Calculated properties

| Compound | Symmetry | Case | Functional | Remark | Result |
|---|---|---|---|---|---|
| ZrN | P63/mmc | started as P-3m1 | DFT (PBE) | - | DOS near EF (about ±0.2 eV) 0.264 states/eV per atom; E − E(P63/mmc) 0.00 meV per atom |
| Ru₃Se₄ | - | 2D form | DFT (PBEsol) | - | DOS near EF (about ±0.2 eV) 0.755 states/eV per atom |
| Pt₂NiCuAl₅ | P3m1, trigonal | - | MS2 | - | DOS near EF (about ±0.2 eV) 0.509 states/eV per atom |
| silver (Ag) | R3̄m, rhombohedral | - | SCC-DFTB (tight binding) | - | DOS near EF (about ±0.2 eV) 0.343 states/eV per atom; mean Fermi velocity ⟨vF⟩ 11.25 10⁵ m/s |
| zirconium monotelluride (ZrTe) | P6̄m2, hexagonal | -0.75% biaxial strain in the (0001) plane | r2SCAN+SOC | doubtful | DOS near EF (about ±0.2 eV) 0.129 states/eV per atom |
| Ni₃Ag₃Sn₂ | Pm, monoclinic | +1.2% biaxial strain in the (001) plane | WC | - | DOS near EF (about ±0.2 eV) 0.490 states/eV per atom; strain energy 2.350 meV per atom; mean in-plane normal stress in the tension-positive convention 1.931 GPa |
| Cu₄S₂SeTe | R3m, rhombohedral | - | DFT (PBE) | - | DOS near EF (about ±0.2 eV) 0.767 states/eV per atom |
| MnNiP | P6̄2m, hexagonal | +1.5% biaxial strain in the (0001) plane | DFT (LDA) | - | DOS near EF (about ±0.2 eV) 0.688 states/eV per atom; spin polarization around the Fermi energy -56.52 %; maximum local spin moment 2.061 μB; strain energy 4.489 meV per atom; mean in-plane normal stress in the tension-positive convention 4.528 GPa |
| CrMoN₂ | P3̄m1, trigonal | +3% biaxial strain in the (0001) plane | DFT (PBE) | doubtful | DOS near EF (about ±0.2 eV) 0.732 states/eV per atom; mean Fermi velocity ⟨vF⟩ 3.975 10⁵ m/s; strain energy 30.97 meV per atom; mean in-plane normal stress in the tension-positive convention 17.22 GPa |
| Na₂Cl₃ | R3̄c, rhombohedral | - | rSCAN | - | DOS near EF (about ±0.2 eV) 0.722 states/eV per atom |
| Ni3N | P6322 | - | AM05 | - | DOS near EF (about ±0.2 eV) 0.587 states/eV per atom |
| ZrMoN₂ | P3m1, trigonal | on the lattice of TiMoN2 | DFT (r2SCAN) | - | DOS near EF (about ±0.2 eV) 0.445 states/eV per atom; mean Fermi velocity ⟨vF⟩ 2.496 10⁵ m/s |